First-principles data

PbGeTi2O6 (space group I4mm) | PBE | crystal density 5.607 g cm⁻³ | average nearest-neighbor distance 1.954 angstrom | a-axis lattice constant 5.357 angstrom | lattice parameter c 9.732 angstrom | average bond length from Pb to its 4 closest atoms 2.552 angstrom | average bond length from Ge to its 4 closest atoms 2.146 angstrom
ordered Ge0.375Sn0.25Si0.375 (space group Cm) | PBEsol | crystal density 4.606 g cm⁻³ | average nearest-neighbor distance 2.434 angstrom | a-axis lattice constant 13.59 angstrom | cell length b 4.090 angstrom | lattice parameter c 7.108 angstrom | cell angle beta (conventional cell) 99.98 degrees
ordered In0.2Al0.8Sb (space group Cm) | PBEsol | crystal density 4.552 g cm⁻³ | average nearest-neighbor distance 2.678 angstrom | average bond length from Al to its 4 closest atoms 2.684 angstrom
Zr3HfSi3Ge (space group Pm) | r2SCAN | crystal density 7.121 g cm⁻³ | average nearest-neighbor distance 2.616 angstrom | a-axis lattice constant 5.317 angstrom | cell length b 3.812 angstrom | lattice parameter c 7.008 angstrom | cell angle beta (conventional cell) 90.02 degrees
Pt2Pd4La9 (space group P1) | r2SCAN | crystal density 8.146 g cm⁻³ | average nearest-neighbor distance 3.000 angstrom | a-axis lattice constant 7.818 angstrom | cell length b 7.843 angstrom | lattice parameter c 7.870 angstrom | average bond length from Pt to its 9 closest atoms 3.138 angstrom
Sc3AlInN5 (space group P2/m) | PBEsol | crystal density 5.263 g cm⁻³ | average nearest-neighbor distance 2.182 angstrom | a-axis lattice constant 5.472 angstrom | cell length b 3.158 angstrom | lattice parameter c 12.78 angstrom | cell angle beta (conventional cell) 97.97 degrees
H4MnO2Br2 (space group C2/m) | PBE | crystal density 2.854 g cm⁻³ | average nearest-neighbor distance 1.424 angstrom | a-axis lattice constant 8.541 angstrom | cell length b 8.991 angstrom | lattice parameter c 3.945 angstrom | cell angle beta (conventional cell) 105.6 degrees [measured: density 3.102 g/cm³ (single crystal, 298 K, X-ray density, X-ray Weissenberg)]
TiZrSrBaO6 (space group F-43m) | PBE | crystal density 5.586 g cm⁻³ | average nearest-neighbor distance 2.179 angstrom | a-axis lattice constant 8.178 angstrom | average bond length from Ba to its 12 closest atoms 2.892 angstrom | average bond length from Sr to its 12 closest atoms 2.892 angstrom
Sr2CaGa3Ge3H3 (space group R3) | PBEsol | crystal density 4.952 g cm⁻³ | average nearest-neighbor distance 2.099 angstrom | a-axis lattice constant 7.213 angstrom | lattice parameter c 14.41 angstrom | average bond length from Ca to its 3 closest atoms 2.348 angstrom | average bond length from Sr to its 3 closest atoms 2.476 angstrom
BaSc2B2O7 (space group R32) | PBEsol | crystal density 2.857 g cm⁻³ | average nearest-neighbor distance 1.617 angstrom | a-axis lattice constant 5.245 angstrom | lattice parameter c 26.41 angstrom | average bond length from Sc to its 4 closest atoms 1.965 angstrom
BaMg2Sb2 (space group P4/nmm) | PBEsol | crystal density 4.837 g cm⁻³ | average nearest-neighbor distance 3.019 angstrom | a-axis lattice constant 5.279 angstrom | lattice parameter c 10.58 angstrom | average bond length from Sb to its 4 closest atoms 2.898 angstrom [measured: BaMg2Sb2 (Al2CaSi2 type, P-3m1): density 4.47 g/cm³ (X-ray density)]
ordered In0.75Ga0.25P (space group P-43m) | PBEsol | crystal density 4.668 g cm⁻³ | average nearest-neighbor distance 2.442 angstrom | a-axis lattice constant 5.763 angstrom | average bond length from In to its 4 closest atoms 2.534 angstrom | average bond length from Ga to its 4 closest atoms 2.387 angstrom
Pb4Au3PdNa4 (space group C222) | PBEsol | crystal density 9.576 g cm⁻³ | average nearest-neighbor distance 2.916 angstrom | a-axis lattice constant 9.554 angstrom | cell length b 10.48 angstrom | lattice parameter c 5.607 angstrom | average bond length from Au to its 10 closest atoms 2.976 angstrom
Ag8LiNaCl10 (space group P-1) | PBE | crystal density 4.763 g cm⁻³ | average nearest-neighbor distance 2.734 angstrom | a-axis lattice constant 6.828 angstrom | cell length b 7.925 angstrom | lattice parameter c 8.808 angstrom | average bond length from Na to its 6 closest atoms 2.826 angstrom
MoTaGe2Si2 (space group I41md) | PBE | crystal density 8.803 g cm⁻³ | average nearest-neighbor distance 2.692 angstrom | a-axis lattice constant 4.681 angstrom | lattice parameter c 16.47 angstrom | average bond length from Ta to its 10 closest atoms 2.717 angstrom | average bond length from Mo to its 10 closest atoms 2.716 angstrom
W2VTiO10 (space group Pmm2) | PBE | crystal density 6.050 g cm⁻³ | average nearest-neighbor distance 1.837 angstrom | a-axis lattice constant 3.723 angstrom | cell length b 7.359 angstrom | lattice parameter c 6.277 angstrom | average bond length from Ti to its 4 closest atoms 1.958 angstrom